Relaxed structures from a DFT study of an O vacancy near the interface of SiO2 on GaN(1-100)

They can include metastable forms and reference structures, such as a clean host or a free molecule. Learned potentials proposed many of the starting structures, and made any amorphous part.

A periodic cell (Ga80H4N80O69Si35, charge +1, net moment 1 μB), relaxed in r2SCAN:
268
Lattice="12.7344 0 0 0 10.3688 0 -0.7418 0.9081 25.2844" pbc="T T T"
N 10.869 4.701 0.431
Ga 10.892 2.727 0.604
N 4.553 4.842 0.603
Ga 10.915 7.928 0.643
Ga 1.384 8.031 0.589
N 10.836 9.884 0.635
N 1.45 10.018 0.576
Ga 1.394 2.783 0.671
N 7.687 4.615 0.697
N 1.38 4.738 0.659
Ga 7.728 8.016 0.687
Ga 4.579 2.878 0.786
Ga 4.535 8.06 0.795
N 4.606 10.013 0.811
Ga 7.72 2.7 0.945
N 7.683 9.986 0.892
Ga 12.51 0.23 1.488
Ga 12.471 5.417 1.474
N 12.504 2.181 1.566
Ga 9.316 5.363 1.558
Ga 2.953 5.472 1.591
N 9.329 7.31 1.624
N 12.539 7.371 1.567
Ga 9.332 0.208 1.722
Ga 2.972 0.279 1.683
N 2.97 2.229 1.673
N 9.391 2.153 1.725
Ga 6.148 5.427 1.651
N 2.908 7.415 1.66
N 6.145 7.371 1.671
Ga 6.132 0.267 1.829
N 6.095 2.207 1.821
N 12.505 4.782 3.346
Ga 12.512 2.819 3.412
N 2.973 4.807 3.428
N 9.344 4.771 3.421
Ga 12.531 8.004 3.414
N 12.529 9.968 3.364
Ga 9.37 2.819 3.523
Ga 2.966 2.851 3.498
N 6.15 4.801 3.488
Ga 2.941 8.022 3.495
Ga 6.157 8 3.516
Ga 9.349 7.97 3.465
N 9.35 9.927 3.521
N 2.967 9.979 3.489
Ga 6.145 2.851 3.601
N 6.149 9.949 3.601
Ga 1.354 5.427 4.337
Ga 10.946 5.418 4.346
Ga 1.355 0.247 4.365
Ga 10.964 0.221 4.376
N 1.358 2.203 4.375
N 7.771 2.187 4.445
N 10.963 2.179 4.408
Ga 4.549 5.443 4.4
Ga 7.766 5.422 4.391
N 1.356 7.378 4.403
N 4.541 7.388 4.418
N 7.76 7.366 4.416
N 10.958 7.368 4.381
Ga 4.542 0.247 4.454
Ga 7.769 0.228 4.451
N 4.537 2.202 4.455
Ga 1.375 2.837 6.215
Ga 10.951 2.83 6.235
N 1.376 4.793 6.189
N 4.576 4.798 6.238
N 7.774 4.787 6.232
N 10.947 4.786 6.198
Ga 1.383 8.019 6.242
Ga 10.965 8.009 6.228
N 1.383 9.975 6.208
N 10.962 9.963 6.219
Ga 4.567 2.844 6.272
Ga 7.777 2.833 6.27
Ga 4.563 8.02 6.263
Ga 7.769 8.012 6.256
N 4.564 9.97 6.272
N 7.771 9.963 6.274
N 2.964 2.199 7.145
Ga -0.205 5.428 7.143
Ga 2.966 5.436 7.131
Ga -0.193 10.608 7.149
N -0.203 2.194 7.154
N 6.176 2.199 7.17
N 9.368 2.195 7.185
Ga 6.183 5.431 7.155
Ga 9.37 5.423 7.155
N -0.187 7.38 7.194
N 2.969 7.388 7.192
N 6.164 7.382 7.175
N 9.375 7.375 7.156
Ga 2.966 10.614 7.155
Ga 6.168 10.611 7.168
Ga 9.375 10.607 7.158
Ga -0.202 2.841 8.978
Ga 2.988 2.843 8.965
Ga 6.195 2.847 8.998
Ga 9.364 2.838 9.025
N -0.201 4.798 8.991
N 2.983 4.801 8.966
N 6.205 4.801 9.001
N 9.376 4.788 9.002
Ga -0.161 8.021 9.042
Ga 2.989 8.033 9.043
Ga 6.178 8.023 9.015
Ga 9.39 8.022 8.986
N -0.182 9.97 8.984
N 2.991 9.978 8.987
N 6.18 9.973 8.996
N 9.375 9.977 8.994
N 1.395 2.186 9.857
N 4.593 2.194 9.872
N 10.958 2.207 9.945
Ga 1.396 5.459 9.893
Ga 4.587 5.45 9.866
N 7.796 7.37 9.892
N 10.973 7.371 9.942
Ga 1.408 10.592 9.914
Ga 4.583 10.603 9.911
Ga 7.77 10.629 9.898
Ga 10.97 10.616 9.905
N 7.767 2.219 9.971
Ga 7.804 5.415 9.953
Ga 10.951 5.418 9.955
N 4.581 7.402 9.984
N 1.431 7.404 10.051
Ga 1.413 2.878 11.631
Ga 4.594 2.86 11.666
N 1.398 4.839 11.707
N 4.603 4.817 11.67
Ga 7.829 8.044 11.684
N 1.431 9.948 11.737
N 4.581 9.979 11.741
N 7.768 9.991 11.71
N 10.985 9.964 11.724
Ga 7.755 2.847 11.831
Ga 10.971 2.853 11.78
N 7.838 4.792 11.831
N 10.937 4.8 11.819
Ga 4.628 8.044 11.84
Ga 10.991 8.016 11.757
Ga 1.451 8.027 11.957
N 2.988 2.246 12.525
N -0.127 2.163 12.619
Ga 3.021 5.413 12.632
Ga 6.184 5.409 12.641
N 6.293 7.36 12.649
Ga 9.376 10.585 12.627
N 9.376 2.153 12.666
Ga -0.172 5.378 12.734
N 9.388 7.423 12.697
Ga -0.156 10.564 12.665
Ga 2.996 10.634 12.704
Ga 6.175 10.571 12.695
N 6.129 2.175 12.757
N -0.191 7.339 12.838
Ga 9.397 5.444 12.866
N 3.142 7.376 13.078
H 9.408 2.433 13.649
Si 0.067 2.778 14.248
Si 2.931 2.88 14.166
O 2.92 4.469 14.153
O 5.972 4.493 14.192
O 6.154 9.569 14.232
O 9.296 9.767 14.234
H 2.894 10.328 14.182
Si 5.784 2.915 14.343
O -0.154 4.363 14.259
Si 6.429 7.992 14.296
Si 9.334 8.17 14.31
O -0.15 9.653 14.258
Si 12.299 8.088 14.474
O 9.545 5.09 14.684
O 1.541 2.327 14.8
O 4.314 2.385 14.843
Si 3.632 7.494 14.825
O 7.902 7.629 14.926
O 5.221 7.148 14.997
O 10.763 7.738 14.986
O 11.676 1.944 15.069
O 6.752 2.354 15.468
O 3.603 8.936 15.632
O 2.774 6.489 15.784
Si 9.527 4.797 16.268
Si 11.401 2.264 16.621
O 10.507 3.576 16.691
O 8.062 4.271 16.723
Si 7.363 2.829 16.874
O 8.294 1.542 17.097
Si 3.842 9.159 17.213
O 0.103 2.57 17.301
O 9.962 5.981 17.33
O 10.779 1.014 17.447
Si 2.707 6.418 17.398
O 0.271 9.203 17.498
O 2.744 10.292 17.663
O 1.137 6.586 17.866
O 3.502 7.731 17.932
O 5.238 9.618 17.897
O 6.376 2.981 18.13
O 3.304 5.11 18.117
Si 9.332 1.053 18.186
Si 0.286 7.828 18.383
Si 1.337 10.084 18.364
O 8.927 9.989 18.75
Si 10.164 6.559 18.825
Si 0.398 2.5 18.88
O 11.569 7.445 18.865
O 0.844 0.957 19.204
O 4.091 2.787 19.197
O 1.566 3.508 19.201
O 8.892 7.475 19.21
Si 3.066 4.012 19.303
O 9.339 2.183 19.352
Si 5.663 2.551 19.499
O 1.471 8.734 19.453
Si 5.507 9.82 19.509
O 5.868 0.986 19.828
O 11.869 2.914 19.757
Si 8.447 8.897 19.831
O 10.377 5.502 20.034
O 6.813 8.962 19.988
O 4.058 9.468 20.256
Si 10.528 2.335 20.44
Si 2.732 8.631 20.674
O 6.205 3.406 20.771
O 3.208 4.577 20.8
O 3.121 7.101 20.763
O 10.877 0.839 20.899
O 8.102 5.222 21.199
O 5.449 5.886 21.196
O 9.286 9.133 21.215
Si 9.695 4.975 21.414
O 10.028 3.391 21.543
Si 3.85 5.861 21.495
Si 6.593 4.769 21.56
O 11.949 8.939 21.771
Si 10.615 9.886 21.791
O 1.891 9.132 21.919
O 10.315 5.679 22.759
Si 0.488 9.282 22.758
O 3.444 5.854 23.063
O 0.289 10.87 23.076
O 6.56 4.679 23.178
O 10.495 10.439 23.291
O 8.191 11.057 23.809
O 2.615 11.219 23.809
O 8.237 6.555 23.913
O 5.413 11.082 23.871
Si 9.84 6.438 24.127
O 5.603 6.849 24.123
O 0.556 8.427 24.113
Si 1.083 1.268 24.239
Si 9.72 1.045 24.289
O 0.785 2.834 24.347
Si 6.849 5.851 24.257
O 10.395 7.912 24.348
O 10.076 2.606 24.366
Si 4.012 6.648 24.354
Si 6.843 1.18 24.539
Si 4.006 1.294 24.484
O 4.029 2.891 24.522
O 3.444 8.128 24.492
H 7.064 8.722 24.464
O 6.942 2.754 24.657
H 0.669 5.988 24.979

A periodic cell (Ga80H4N80O69Si35), relaxed in r2SCAN:
268
Lattice="12.7344 0 0 0 10.3688 0 -0.7418 0.9081 25.2844" pbc="T T T"
N 10.894 4.707 0.404
Ga 10.904 2.734 0.592
N 4.57 4.839 0.621
Ga 1.388 8.045 0.599
N 1.458 10.035 0.603
Ga 1.403 2.796 0.695
N 7.712 4.609 0.689
N 1.395 4.748 0.672
Ga 10.929 7.941 0.656
Ga 7.736 8.019 0.695
N 10.846 9.895 0.65
Ga 4.59 2.881 0.805
Ga 4.547 8.057 0.803
N 4.617 10.012 0.831
N 7.693 9.989 0.906
Ga 7.729 2.7 0.951
Ga 12.517 0.239 1.502
Ga 9.337 5.363 1.539
Ga 12.479 5.425 1.47
N 12.508 2.189 1.577
Ga 6.169 5.424 1.648
Ga 2.968 5.479 1.596
N 9.34 7.312 1.629
N 12.547 7.377 1.589
Ga 9.343 0.212 1.729
Ga 2.982 0.28 1.698
N 2.98 2.231 1.691
N 9.405 2.157 1.726
N 2.916 7.421 1.672
N 6.158 7.368 1.687
Ga 6.143 0.265 1.843
N 6.108 2.205 1.838
N 12.506 4.784 3.35
Ga 12.511 2.821 3.419
N 2.973 4.808 3.437
N 9.351 4.773 3.416
Ga 12.533 8.005 3.428
N 12.528 9.969 3.38
Ga 9.374 2.82 3.523
Ga 2.968 2.852 3.51
N 6.155 4.8 3.493
Ga 2.941 8.022 3.505
Ga 6.16 7.995 3.528
Ga 9.353 7.968 3.47
N 9.353 9.926 3.53
N 2.966 9.979 3.506
Ga 6.15 2.85 3.613
N 6.15 9.945 3.617
Ga 1.353 5.425 4.343
Ga 10.948 5.416 4.349
Ga 1.353 0.246 4.379
Ga 10.965 0.219 4.388
N 1.356 2.202 4.385
N 10.963 2.176 4.416
Ga 4.55 5.439 4.404
Ga 7.773 5.418 4.393
N 1.356 7.377 4.419
N 4.541 7.385 4.429
N 7.766 7.363 4.428
N 10.959 7.366 4.395
Ga 4.541 0.243 4.466
Ga 7.773 0.224 4.461
N 4.538 2.198 4.465
N 7.778 2.183 4.452
Ga 1.364 2.83 6.225
Ga 10.946 2.823 6.244
N 1.367 4.786 6.196
N 4.564 4.791 6.244
N 7.771 4.78 6.236
N 10.943 4.78 6.203
Ga 10.961 8.002 6.243
N 1.37 9.968 6.221
N 10.956 9.956 6.231
Ga 4.556 2.836 6.281
Ga 7.774 2.825 6.277
Ga 1.373 8.012 6.259
Ga 4.55 8.012 6.274
Ga 7.768 8.004 6.268
N 4.55 9.963 6.284
N 7.768 9.955 6.285
Ga 2.954 5.427 7.143
N 2.952 2.189 7.152
N 6.169 2.189 7.168
N 9.363 2.184 7.193
N 12.523 2.184 7.165
Ga 6.173 5.421 7.155
Ga 9.365 5.414 7.163
Ga 12.523 5.42 7.155
N -0.195 7.372 7.218
N 2.955 7.379 7.209
N 6.156 7.371 7.172
N 9.375 7.366 7.174
Ga -0.203 10.597 7.171
Ga 2.95 10.603 7.172
Ga 6.158 10.6 7.17
Ga 9.372 10.596 7.172
Ga -0.22 2.825 8.993
Ga 2.961 2.829 8.974
Ga 6.176 2.831 8.997
Ga 9.355 2.823 9.033
N -0.213 4.782 8.998
N 2.959 4.787 8.977
N 6.182 4.784 8.995
N 9.368 4.775 9.007
Ga 6.158 8.008 9.011
Ga 9.39 8.005 9.011
N -0.199 9.954 9.004
N 2.958 9.962 9.002
N 6.158 9.957 8.993
N 9.368 9.961 9.007
Ga -0.173 8.006 9.076
Ga 2.959 8.016 9.068
N 1.373 2.167 9.872
N 4.571 2.177 9.863
Ga 1.375 5.446 9.921
Ga 4.567 5.431 9.874
Ga 7.78 5.396 9.942
N 7.777 7.349 9.873
Ga 4.559 10.587 9.909
Ga 7.752 10.612 9.889
Ga 10.958 10.593 9.939
N 7.751 2.199 9.959
N 10.942 2.186 9.96
Ga 10.944 5.404 9.969
N 4.562 7.381 9.974
N 10.97 7.359 9.994
Ga 1.381 10.57 9.955
N 1.406 7.39 10.099
Ga 1.378 2.859 11.649
Ga 4.557 2.837 11.66
N 1.368 4.822 11.731
N 4.573 4.794 11.678
Ga 7.795 8.02 11.661
N 4.544 9.951 11.729
N 7.74 9.966 11.691
Ga 7.726 2.819 11.82
Ga 10.953 2.833 11.798
N 7.801 4.762 11.803
N 10.928 4.782 11.819
Ga 4.594 8.017 11.83
Ga 10.995 7.988 11.838
N 1.385 9.921 11.781
N 10.966 9.938 11.76
Ga 1.415 8.001 12.047
N 2.958 2.217 12.521
N -0.155 2.134 12.639
N 6.262 7.321 12.617
Ga 9.339 10.563 12.625
N 6.094 2.129 12.712
N 9.345 2.131 12.662
Ga 2.996 5.402 12.654
Ga 6.159 5.365 12.654
N 9.339 7.402 12.675
Ga -0.191 10.524 12.744
Ga 6.144 10.534 12.67
Ga 2.971 10.606 12.717
Ga -0.198 5.366 12.782
Ga 9.36 5.423 12.813
N -0.204 7.308 13.013
N 3.122 7.374 13.073
H 9.369 2.416 13.643
Si 2.905 2.849 14.165
O 2.907 4.437 14.157
O 5.996 4.395 14.184
O 6.107 9.525 14.195
O 9.195 9.741 14.22
H 2.891 10.286 14.195
Si 0.048 2.753 14.267
Si 5.762 2.821 14.316
O -0.163 4.338 14.288
Si 6.378 7.951 14.265
Si 9.232 8.144 14.286
O -0.214 9.605 14.337
O 9.523 5.015 14.584
Si 12.189 8.068 14.707
O 1.522 2.288 14.796
O 4.283 2.336 14.822
Si 3.629 7.512 14.834
O 7.83 7.574 14.907
O 5.196 7.077 14.952
O 10.607 7.696 14.996
O 11.653 1.928 15.08
O 6.687 2.114 15.399
O 2.741 6.501 15.719
O 3.675 8.936 15.653
Si 9.384 4.707 16.157
O 7.924 4.109 16.448
Si 11.391 2.304 16.627
O 10.426 3.569 16.645
Si 7.298 2.679 16.776
O 8.288 1.464 17.084
Si -0.083 7.722 17.108
O 9.571 5.888 17.24
O 0.077 2.706 17.276
Si 2.605 6.443 17.348
Si 3.84 9.158 17.266
O 0.388 9.244 17.426
O 10.798 1.053 17.46
O 1.021 6.627 17.612
O 2.774 10.316 17.659
O 3.469 7.701 17.899
O 6.341 2.95 18.027
O 5.243 9.569 17.988
O 3.182 5.118 18.063
O 11.364 7.459 18.068
Si 9.354 1.088 18.196
Si 1.393 9.983 18.445
Si 10.074 6.619 18.584
Si 0.407 2.479 18.841
O 8.999 10.044 18.811
O 0.765 0.932 19.097
O 8.857 7.538 19.12
O 1.605 3.421 19.243
O 9.344 2.259 19.319
O 4.149 2.898 19.25
Si 3.048 4.063 19.296
Si 5.717 2.603 19.463
O 1.751 8.948 19.614
Si 5.566 9.871 19.578
O 11.886 2.929 19.727
O 5.961 1.051 19.795
Si 8.496 8.925 19.844
O 10.444 5.702 19.902
O 6.883 9.029 20.056
Si 10.532 2.418 20.415
O 4.224 9.602 20.468
O 6.357 3.469 20.685
O 3.166 4.717 20.757
Si 2.843 8.787 20.784
O 3.288 7.261 20.891
O 10.812 0.94 20.973
O 8.157 5.381 21.112
O 5.488 5.886 21.212
O 9.373 9.102 21.216
Si 9.762 5.149 21.281
O 10.063 3.561 21.446
Si 6.687 4.827 21.504
Si 3.886 5.926 21.503
O 12.015 9.012 21.763
Si 10.662 9.923 21.792
O 2.005 9.181 22.095
O 10.345 5.811 22.678
Si 0.541 9.314 22.776
O 6.707 4.683 23.128
O 3.481 5.811 23.081
O 0.289 10.9 23.116
O 10.507 10.417 23.317
O 2.619 0.882 23.848
O 8.202 11.06 23.827
O 8.266 6.605 23.938
O 5.42 11.078 23.891
Si 9.874 6.478 24.09
O 5.628 6.812 24.123
O 0.535 8.449 24.14
Si 6.897 5.844 24.235
Si 9.737 1.041 24.291
Si 1.088 1.295 24.264
O 10.091 2.605 24.361
O 0.792 2.861 24.373
Si 4.034 6.626 24.355
O 10.432 7.937 24.37
Si 6.851 1.182 24.549
Si 4.02 1.301 24.504
O 4.06 2.897 24.546
O 3.474 8.108 24.513
H 7.041 8.729 24.472
O 6.935 2.757 24.665
H 0.686 5.989 24.988

A periodic cell (Ga80H4N80O69Si35, charge +1, net moment 1 μB), relaxed in r2SCAN:
268
Lattice="12.7344 0 0 0 10.3688 0 -0.7418 0.9081 25.2844" pbc="T T T"
N 10.886 4.698 0.415
Ga 10.902 2.724 0.595
N 4.563 4.837 0.614
Ga 1.388 8.036 0.606
N 10.845 9.885 0.645
N 1.459 10.024 0.6
Ga 1.402 2.787 0.686
N 7.703 4.605 0.692
N 1.391 4.74 0.669
Ga 10.926 7.93 0.651
Ga 7.736 8.013 0.691
Ga 4.588 2.877 0.797
Ga 4.545 8.056 0.803
N 4.615 10.01 0.826
Ga 7.728 2.694 0.949
N 7.692 9.983 0.901
Ga 12.517 0.231 1.496
Ga 9.33 5.357 1.545
Ga 12.478 5.417 1.471
N 12.508 2.181 1.574
Ga 6.162 5.421 1.647
Ga 2.964 5.473 1.593
N 9.338 7.305 1.629
N 12.543 7.369 1.586
Ga 9.342 0.205 1.725
Ga 2.982 0.276 1.694
N 9.402 2.15 1.726
N 2.979 2.227 1.685
N 2.916 7.414 1.673
N 6.156 7.365 1.682
Ga 6.142 0.261 1.838
N 6.106 2.201 1.832
N 12.509 4.779 3.35
Ga 12.514 2.816 3.414
N 2.976 4.803 3.435
N 9.351 4.767 3.418
Ga 12.534 8 3.423
N 12.532 9.964 3.376
Ga 2.971 2.848 3.504
Ga 9.376 2.815 3.521
N 6.156 4.796 3.491
Ga 2.945 8.018 3.502
Ga 6.163 7.993 3.521
Ga 9.354 7.964 3.466
N 9.355 9.921 3.528
N 2.971 9.975 3.503
Ga 6.152 2.846 3.607
N 6.154 9.942 3.613
Ga 1.357 5.422 4.338
Ga 10.95 5.412 4.344
Ga 1.357 0.243 4.371
Ga 10.968 0.216 4.381
N 1.36 2.199 4.382
N 7.779 2.18 4.45
N 10.966 2.173 4.414
Ga 4.553 5.437 4.4
Ga 7.773 5.415 4.388
N 1.359 7.373 4.415
N 4.545 7.382 4.428
N 7.767 7.359 4.424
N 10.961 7.362 4.392
Ga 4.546 0.241 4.46
Ga 7.775 0.221 4.455
N 4.541 2.195 4.462
Ga 1.373 2.829 6.217
Ga 10.952 2.822 6.237
N 1.376 4.785 6.195
N 4.573 4.79 6.243
N 7.776 4.778 6.234
N 10.949 4.779 6.202
Ga 1.382 8.012 6.249
Ga 10.967 8.002 6.233
N 1.38 9.967 6.218
N 10.963 9.955 6.229
Ga 4.565 2.836 6.275
Ga 7.779 2.824 6.271
Ga 4.561 8.012 6.268
Ga 7.772 8.003 6.258
N 4.562 9.962 6.282
N 7.774 9.954 6.284
N 2.961 2.19 7.15
Ga -0.204 5.42 7.144
Ga 2.964 5.427 7.135
N -0.204 2.185 7.162
N 6.176 2.189 7.171
N 9.37 2.185 7.191
Ga 6.181 5.421 7.151
Ga 9.37 5.413 7.153
N -0.187 7.372 7.209
N 2.965 7.379 7.205
N 6.165 7.372 7.176
N 9.379 7.365 7.167
Ga -0.195 10.599 7.157
Ga 2.962 10.605 7.161
Ga 6.168 10.601 7.168
Ga 9.378 10.598 7.163
Ga -0.207 2.83 8.982
Ga 2.978 2.833 8.965
Ga 6.188 2.833 8.994
Ga 9.361 2.825 9.024
N -0.202 4.787 8.996
N 2.973 4.791 8.975
N 6.195 4.787 8.998
N 9.375 4.777 9.004
Ga 6.173 8.011 9.009
Ga 9.39 8.01 8.992
N -0.187 9.96 8.999
N 2.979 9.966 8.998
N 6.175 9.96 9
N 9.378 9.964 9.007
Ga -0.16 8.013 9.053
Ga 2.981 8.021 9.051
N 1.386 2.176 9.867
N 4.583 2.182 9.866
Ga 1.39 5.45 9.904
Ga 4.581 5.436 9.869
Ga 7.792 5.399 9.939
N 7.793 7.354 9.888
Ga 1.4 10.582 9.929
Ga 4.576 10.592 9.908
Ga 7.765 10.615 9.894
Ga 10.969 10.604 9.919
N 7.762 2.202 9.964
N 10.953 2.193 9.955
Ga 10.951 5.403 9.951
N 4.577 7.386 9.979
N 10.978 7.359 9.967
N 1.422 7.395 10.081
Ga 1.4 2.871 11.638
Ga 4.574 2.845 11.658
N 1.384 4.835 11.723
N 4.588 4.803 11.678
Ga 7.811 8.026 11.673
N 4.565 9.96 11.737
N 7.763 9.971 11.708
Ga 7.738 2.824 11.819
Ga 10.96 2.84 11.785
N 7.816 4.768 11.808
N 10.935 4.79 11.815
Ga 4.62 8.025 11.828
Ga 10.973 8.007 11.77
N 1.412 9.935 11.762
N 10.985 9.95 11.755
Ga 1.462 8.016 11.987
N 2.972 2.234 12.525
N -0.139 2.157 12.633
Ga 3.014 5.407 12.646
N 6.284 7.328 12.636
Ga 9.358 10.572 12.636
N 6.108 2.14 12.72
N 9.361 2.138 12.668
Ga 6.173 5.372 12.652
N 9.373 7.405 12.697
Ga 6.162 10.545 12.681
Ga -0.159 10.565 12.688
Ga 2.993 10.624 12.713
Ga -0.186 5.35 12.753
Ga 9.37 5.419 12.817
N -0.187 7.318 12.944
N 3.133 7.383 13.067
H 9.388 2.426 13.648
Si 2.917 2.868 14.168
O 6.004 4.417 14.19
O 2.912 4.458 14.162
O 6.144 9.535 14.212
O 9.287 9.734 14.238
H 2.88 10.305 14.189
Si 0.056 2.769 14.267
Si 5.774 2.843 14.319
O -0.165 4.356 14.284
Si 6.399 7.959 14.282
Si 9.271 8.14 14.305
O -0.166 9.637 14.317
Si 12.177 8.111 14.483
O 9.508 5.059 14.608
O 1.53 2.312 14.801
O 4.295 2.357 14.829
Si 3.632 7.523 14.822
O 7.863 7.591 14.928
O 5.201 7.096 14.967
O 10.696 7.703 15.025
O 11.66 1.932 15.07
O 6.709 2.153 15.404
O 3.67 8.95 15.638
O 2.707 6.537 15.719
Si 9.38 4.717 16.173
O 7.922 4.141 16.512
Si 11.37 2.294 16.616
O 10.406 3.558 16.633
Si 7.285 2.702 16.803
O 8.251 1.466 17.116
Si 3.828 9.18 17.245
O 0.049 2.707 17.274
O 9.635 5.903 17.254
Si 2.62 6.452 17.344
O 10.771 1.039 17.44
Si -0.103 7.733 17.483
O 0.335 9.261 17.471
O 2.741 10.332 17.616
O 1.009 6.606 17.662
O 3.432 7.733 17.895
O 6.299 2.969 18.032
O 5.217 9.587 17.982
O 3.183 5.133 18.059
Si 9.333 1.054 18.199
O 11.309 7.472 18.297
Si 1.4 10.038 18.46
Si 9.987 6.558 18.678
Si 0.377 2.522 18.844
O 9.002 9.98 18.773
O 0.778 0.98 19.104
O 4.089 2.873 19.218
O 1.551 3.5 19.228
O 8.771 7.482 19.172
O 9.324 2.201 19.343
Si 3.026 4.07 19.295
Si 5.663 2.607 19.46
O 1.723 8.963 19.599
Si 5.537 9.88 19.577
O 11.846 2.936 19.725
O 5.923 1.059 19.792
O 10.388 5.622 19.948
Si 8.465 8.914 19.852
O 6.855 9.047 20.055
Si 10.518 2.373 20.43
O 4.189 9.598 20.453
O 6.275 3.474 20.691
O 3.178 4.704 20.756
O 3.25 7.241 20.834
Si 2.82 8.774 20.779
O 10.848 0.891 20.943
O 8.128 5.316 21.153
O 5.476 5.912 21.207
O 9.358 9.094 21.207
Si 9.724 5.072 21.345
O 10.035 3.486 21.485
Si 6.636 4.814 21.526
Si 3.874 5.935 21.496
O 12.002 8.973 21.771
Si 10.657 9.897 21.794
O 1.983 9.148 22.087
O 10.337 5.754 22.707
Si 0.526 9.287 22.789
O 6.631 4.675 23.146
O 3.465 5.84 23.068
O 0.286 10.875 23.115
O 10.502 10.417 23.305
O 2.618 0.871 23.836
O 8.2 11.052 23.819
O 8.254 6.566 23.921
O 5.42 11.076 23.884
Si 9.86 6.455 24.106
O 5.618 6.826 24.128
O 0.525 8.424 24.149
Si 6.873 5.838 24.244
Si 9.733 1.036 24.29
Si 1.087 1.28 24.26
O 10.089 2.598 24.361
O 0.787 2.845 24.365
Si 4.024 6.635 24.355
O 10.409 7.923 24.361
Si 6.85 1.177 24.545
Si 4.017 1.296 24.497
O 4.054 2.893 24.537
O 3.462 8.116 24.51
H 7.06 8.717 24.469
O 6.946 2.751 24.661
H 0.681 5.986 24.987
